Formula	Symmetry	System	expt.	Method	Reflectance at 589 nm [%]	Refractive index at 589 nm	Extinction coefficient at 589 nm	Refractive index at 193 nm	Extinction coefficient at 193 nm
tetragonal KNaNb2O6	P4mm, #99	periodic 2/2 multilayer	Na0.5K0.5NbO3 (alloy, Amm2): refractive index = 2.23 (film, at 670 nm, along c, 298 K, approximate value, waveguide refractometry)	EV93	18.07	2.479	0.000	0.977	0.722
tetragonal BaSrMg2Si2	P4mm, #99	-	-	DFT (r2SCAN)	50.82	4.832	2.300	0.771	1.710